Computed values

Formula; Space group; Functional; Result
Ca2MnAlS5; Cmc2_1; r2SCAN meta-GGA; "⟨V_Bader⟩(Ca) 13.7 Å^3; ⟨V_Bader⟩(Mn) 10.7 Å^3; ⟨V_Bader⟩(Al) 5.0 Å^3; ⟨V_Bader⟩(S) 28.8 Å^3"
La3Mg3PtIn2; P-62m; r2SCAN meta-GGA; "⟨V_Bader⟩(La) 26.3 Å^3; ⟨V_Bader⟩(Mg) 9.9 Å^3; ⟨V_Bader⟩(Pt) 47.1 Å^3; ⟨V_Bader⟩(In) 44.2 Å^3"